Computed values

1. antimonselite (Sb2Se3), cadmium atom occupying an antimony lattice site, on the 4c site with 6 Se neighbours at a mean 2.95 Å: r²SCAN+rVV10 QTAIM charge of the Cd atom with the defect in the +1 charge state 0.84 e, QTAIM charge of the Cd atom with the defect in the -1 charge state 0.81 e